Task: estimate the AMSET without the carriers' screening of phonons (r2SCAN's bands fitted to HSE06's, with spin-orbit coupling) result for La2Mo3O12 (C2/c).
Answer: mobility of electrons at 900 K by AMSET 0.0 cm²/(V s), peak power factor with electrons at 900 K by AMSET 0.6 μW/(cm K²), Seebeck coefficient with 10¹⁹ electrons per cm³ at 900 K by AMSET -599 μV/K, peak figure of merit with electrons at 900 K for an assumed lattice 0.05, mobility of electrons at 900 K by AMSET along the second-best axis 0.0 cm²/(V s) and rate at which polar phonons scatter electrons in the pure crystal at 900 K 1531.9 per ps

Q: What does AMSET without the carriers' screening of phonons (r2SCAN's bands fitted to HSE06's, with spin-orbit coupling) give for chalcopyrite MgSnP2?
A: The mobility of electrons at 900 K by AMSET is 67 cm²/(V s), the peak power factor with electrons at 900 K by AMSET is 38.1 μW/(cm K²), the Seebeck coefficient with 10¹⁹ electrons per cm³ at 900 K by AMSET is -354 μV/K, the peak figure of merit with electrons at 900 K for an assumed lattice is 0.99, the mobility of electrons at 900 K by AMSET along the second-best axis is 67 cm²/(V s) and the rate at which polar phonons scatter electrons in the pure crystal at 900 K is 72.9 per ps.

Q: What does AMSET without the carriers' screening of phonons (r2SCAN's bands fitted to HSE06's, without spin-orbit coupling) give for BiGa2Se4 (#126) (temperature: 900, bands: hse06, carriers: electrons, doping: 19)?
A: The mobility of electrons at 900 K by AMSET is 2 cm²/(V s), the mobility of electrons at 900 K by AMSET along the second-best axis is 1 cm²/(V s), the share of polar phonons in the pure crystal's scattering of electrons at 900 K is 94 %, the rate at which polar phonons scatter electrons in the pure crystal at 900 K is 455.4 per ps, the mobility with 10¹⁹ electrons per cm³ at 900 K by AMSET is 2 cm²/(V s) and the conductivity with 10¹⁹ electrons per cm³ at 900 K by AMSET is 3 S/cm.

Task: estimate the AMSET without the carriers' screening of phonons (r2SCAN's bands fitted to HSE06's, with spin-orbit coupling) result for La3AgSnSe7 (#173).
Answer: mobility of electrons at 900 K by AMSET 3 cm²/(V s), peak power factor with electrons at 900 K by AMSET 3.8 μW/(cm K²), Seebeck coefficient with 10¹⁹ electrons per cm³ at 900 K by AMSET -481 μV/K, peak figure of merit with electrons at 900 K for an assumed lattice 0.30, mobility of electrons at 900 K by AMSET along the second-best axis 1 cm²/(V s) and rate at which polar phonons scatter electrons in the pure crystal at 900 K 462.6 per ps

Task: estimate the AMSET without the carriers' screening of phonons (r2SCAN's bands fitted to HSE06's, with spin-orbit coupling) result for Y4In4O11 (#1).
Answer: mobility of electrons at 900 K by AMSET 2 cm²/(V s), peak power factor with electrons at 900 K by AMSET 2.8 μW/(cm K²), Seebeck coefficient with 10¹⁹ electrons per cm³ at 900 K by AMSET -457 μV/K, peak figure of merit with electrons at 900 K for an assumed lattice 0.23, mobility of electrons at 900 K by AMSET along the second-best axis 1 cm²/(V s) and rate at which polar phonons scatter electrons in the pure crystal at 900 K 834.1 per ps

Task: estimate the AMSET without the carriers' screening of phonons (r2SCAN's bands fitted to HSE06's, with spin-orbit coupling) result for TlUO2(HSeO3)(SeO3) (#14).
Answer: mobility of electrons at 900 K by AMSET 0.0 cm²/(V s), peak power factor with electrons at 900 K by AMSET 0.0 μW/(cm K²), Seebeck coefficient with 10¹⁹ electrons per cm³ at 900 K by AMSET -604 μV/K, peak figure of merit with electrons at 900 K for an assumed lattice 0.00, mobility of electrons at 900 K by AMSET along the second-best axis 0.0 cm²/(V s) and rate at which polar phonons scatter electrons in the pure crystal at 900 K 2027.3 per ps

Q: What does AMSET without the carriers' screening of phonons (r2SCAN's bands fitted to HSE06's, with spin-orbit coupling) give for KMgBO3 (#198)?
A: The mobility of electrons at 900 K by AMSET is 4 cm²/(V s), the peak power factor with electrons at 900 K by AMSET is 1.8 μW/(cm K²), the Seebeck coefficient with 10¹⁹ electrons per cm³ at 900 K by AMSET is -350 μV/K, the peak figure of merit with electrons at 900 K for an assumed lattice is 0.14, the mobility of electrons at 900 K by AMSET along the second-best axis is 4 cm²/(V s) and the rate at which polar phonons scatter electrons in the pure crystal at 900 K is 770.9 per ps.

Q: What does AMSET without the carriers' screening of phonons (r2SCAN's bands fitted to HSE06's, with spin-orbit coupling) give for MgGeP2 (I-42d)?
A: The mobility of electrons at 900 K by AMSET is 45 cm²/(V s), the peak power factor with electrons at 900 K by AMSET is 36.1 μW/(cm K²), the Seebeck coefficient with 10¹⁹ electrons per cm³ at 900 K by AMSET is -436 μV/K, the peak figure of merit with electrons at 900 K for an assumed lattice is 1.48, the mobility of electrons at 900 K by AMSET along the second-best axis is 42 cm²/(V s) and the rate at which polar phonons scatter electrons in the pure crystal at 900 K is 75.8 per ps.

Task: estimate the AMSET without the carriers' screening of phonons (r2SCAN's bands fitted to HSE06's, with spin-orbit coupling) result for wolframite-type MgWO4 (P2/c).
Answer: mobility of electrons at 900 K by AMSET 0.0 cm²/(V s), peak power factor with electrons at 900 K by AMSET 1.6 μW/(cm K²), Seebeck coefficient with 10¹⁹ electrons per cm³ at 900 K by AMSET -583 μV/K, peak figure of merit with electrons at 900 K for an assumed lattice 0.14, mobility of electrons at 900 K by AMSET along the second-best axis 0.0 cm²/(V s) and rate at which polar phonons scatter electrons in the pure crystal at 900 K 999.9 per ps

Q: What does AMSET without the carriers' screening of phonons (r2SCAN's bands fitted to HSE06's, with spin-orbit coupling) give for Sr3Ga4O9 (P-1)?
A: The mobility of electrons at 900 K by AMSET is 6 cm²/(V s), the peak power factor with electrons at 900 K by AMSET is 2.0 μW/(cm K²), the Seebeck coefficient with 10¹⁹ electrons per cm³ at 900 K by AMSET is -314 μV/K, the peak figure of merit with electrons at 900 K for an assumed lattice is 0.15, the mobility of electrons at 900 K by AMSET along the second-best axis is 6 cm²/(V s) and the rate at which polar phonons scatter electrons in the pure crystal at 900 K is 657.6 per ps.

Q: What does AMSET without the carriers' screening of phonons (r2SCAN's bands fitted to HSE06's, with spin-orbit coupling) give for SrZn2N2 (#164)?
A: The mobility of electrons at 900 K by AMSET is 60 cm²/(V s), the peak power factor with electrons at 900 K by AMSET is 4.0 μW/(cm K²), the Seebeck coefficient with 10¹⁹ electrons per cm³ at 900 K by AMSET is -207 μV/K, the peak figure of merit with electrons at 900 K for an assumed lattice is 0.28, the mobility of electrons at 900 K by AMSET along the second-best axis is 61 cm²/(V s) and the rate at which polar phonons scatter electrons in the pure crystal at 900 K is 147.9 per ps.

Task: estimate the AMSET, without screening, in r2SCAN with spin-orbit coupling result for Ag2MgGeTe4 (#82) (temperature: 900, carriers: electrons, doping: 19).
Answer: mobility of electrons at 900 K by AMSET 34 cm²/(V s), Seebeck coefficient with 10¹⁹ electrons per cm³ at 900 K by AMSET -369 μV/K and peak power factor with electrons at 900 K by AMSET 10.7 μW/(cm K²)

Q: What does AMSET without the carriers' screening of phonons (r2SCAN's bands fitted to HSE06's, with spin-orbit coupling) give for La6WO12 (#148)?
A: The mobility of electrons at 900 K by AMSET is 0.0 cm²/(V s), the peak power factor with electrons at 900 K by AMSET is 0.2 μW/(cm K²), the Seebeck coefficient with 10¹⁹ electrons per cm³ at 900 K by AMSET is -585 μV/K, the peak figure of merit with electrons at 900 K for an assumed lattice is 0.02, the mobility of electrons at 900 K by AMSET along the second-best axis is 0.0 cm²/(V s) and the rate at which polar phonons scatter electrons in the pure crystal at 900 K is 461.2 per ps.

Q: What does AMSET without the carriers' screening of phonons (r2SCAN's bands fitted to HSE06's, with spin-orbit coupling) give for rock-salt LiCl (Fm-3m)?
A: The mobility of electrons at 900 K by AMSET is 4 cm²/(V s), the peak power factor with electrons at 900 K by AMSET is 5.1 μW/(cm K²), the Seebeck coefficient with 10¹⁹ electrons per cm³ at 900 K by AMSET is -353 μV/K, the peak figure of merit with electrons at 900 K for an assumed lattice is 0.24, the mobility of electrons at 900 K by AMSET along the second-best axis is 4 cm²/(V s) and the rate at which polar phonons scatter electrons in the pure crystal at 900 K is 907.5 per ps.

Q: What does AMSET without the carriers' screening of phonons (r2SCAN's bands fitted to HSE06's, with spin-orbit coupling) give for LaIn3S6 (#11)?
A: The mobility of electrons at 900 K by AMSET is 11 cm²/(V s), the peak power factor with electrons at 900 K by AMSET is 3.4 μW/(cm K²), the Seebeck coefficient with 10¹⁹ electrons per cm³ at 900 K by AMSET is -337 μV/K, the peak figure of merit with electrons at 900 K for an assumed lattice is 0.27, the mobility of electrons at 900 K by AMSET along the second-best axis is 13 cm²/(V s) and the rate at which polar phonons scatter electrons in the pure crystal at 900 K is 306.0 per ps.

Q: What does AMSET without the carriers' screening of phonons (r2SCAN's bands fitted to HSE06's, with spin-orbit coupling) give for Lu6WO12 (#148) (temperature: 900, bands: hse06, carriers: electrons, doping: 19)?
A: The mobility of electrons at 900 K by AMSET is 0.0 cm²/(V s), the mobility of electrons at 900 K by AMSET along the second-best axis is 0.0 cm²/(V s), the share of polar phonons in the pure crystal's scattering of electrons at 900 K is 74 %, the rate at which polar phonons scatter electrons in the pure crystal at 900 K is 758.4 per ps, the mobility with 10¹⁹ electrons per cm³ at 900 K by AMSET is 0.0 cm²/(V s) and the conductivity with 10¹⁹ electrons per cm³ at 900 K by AMSET is 0.00 S/cm.